DFT results

Task: estimate the WC result for an atomically thin sheet of GeTe (remark: without LO-TO splitting).
Answer: highest-frequency Γ mode without LO–TO splitting 198 cm⁻¹